Simulation summary

Task: estimate the PET-OMat-S (machine-learned potential) result for CuHg2GaSe4 (I-42m).
Answer: bulk modulus 50 GPa

Task: estimate the MACE-MPA-0 (machine-learned potential) result for Na2AgScCl6 (R-3).
Answer: bulk modulus 27 GPa